Simulation summary

Task: estimate the HSEsol+SOC result for hexagonal AuBiSr [P63mc] (remark: doubtful: the k-points may have missed a band edge, or a crossing of bands).
Answer: calculated band gap 0.42 eV

Q: What does HISS+SOC give for the (010) surface of SrCuInSe3 [P21/m] (10.1 Å film)?
A: The calculated band gap is 2.34 eV.

Task: estimate the HSE result for the cubic GeHfRu2 (110) surface [Fm-3m] (slab thickness = 8.8 Å).
Answer: calculated band gap 0.00 eV

Task: estimate the r²SCAN result for orthorhombic GeOZr3 [Cmcm].
Answer: calculated band gap 0.00 eV